Computed values

formula  symmetry  case  method  ΔE_sub [eV]
Cd3ZnS4  R3m  Li substituting for Zn, 1 in 4  r2SCAN+SOC  0.48